Computed values

1. oxygen interstitial at the coincident-site interface joining B20 CoSi(001) to the Ti-terminated TiN(111) face, Γ = 1/1.15 atoms/nm², 6:15 interface supercell, twisted by 0°, TiN lattice strained 1.5% and -2.4%: PBEsol (remark: not checked against measurements; an idealized interface, with no sites tried inside the TiN; the interface was relaxed in a higher electronic state) minimum segregation energy over all sites, referenced to an interstitial site in bulk CoSi (negative = attractive) -3.98 eV